Simulation summary

At the r2SCAN+U level, Ra2CrNbO6 [P63/mmc] shows a net magnetization of 0.00 Bohr magnetons per atom.
According to r2SCAN with independent particles and HSE06's gap, at 589 nm, orthorhombic Ba2WO5 [Pnma] (gap: HSE06, wavelength: 589, thickness: 500) has a n at 589 nm (for ħω < direct Eg) of 2.12 and a Δn at 589 nm (for hν < direct Eg) of 0.037.
At the r2SCAN+rVV10 level, orthorhombic K2PdS2 [Immm] shows a cell volume per atom of 23.6 A^3/atom.
At the r2SCAN+rVV10 level, tetragonal HfIr2 [I41/amd] shows a compression modulus of 272 GPa.
According to r2SCAN, tetragonal LaPd2O4 [I41/a] (spin polarization neglected) has a rigidity modulus of 42.3 GPa and a Young modulus of 116 GPa.
At the r2SCAN+U+rVV10, without spin-orbit coupling, at 300 K level, rhombohedral zinc fluorotitanate [R-3] shows an electron density-of-states effective mass of 22.26 m_0 and a density of states effective mass of holes mdh of 11.12 m_0.
According to r2SCAN, rhombohedral InSn2S4 [R-3m] has a cell volume per atom of 23.9 A^3/atom.
According to r2SCAN+rVV10, rhombohedral ordered Sn0.125Ge0.875Te [R3m] has a compression modulus of 36 GPa.